Compound & Functional & Remark & Log10 of an upper bound on the high-pressure rate constant in s⁻¹ (200 °C) & Log10 of an upper bound on the high-pressure rate constant in s⁻¹ (300 °C) & Log10 of an upper bound on the high-pressure rate constant in s⁻¹ (400 °C) \\
\hline
the gas-phase reaction Zn(SiH3)Cl → ZnCl + SiH3 & a collision-limit estimate on ωB97M-V//PBE0-D3(BJ) & not checked against measurements & -15.7 & -9.8 & -5.7 \\